DFT results

At the r2SCAN+rVV10 level, rhombohedral HfZrSn2O6 (R3m) shows a net moment of 0.0 μB/atom. At the r2SCAN+rVV10 level, monoclinic MgB4O7 (Cc) shows a net moment of 0.0 μB/atom.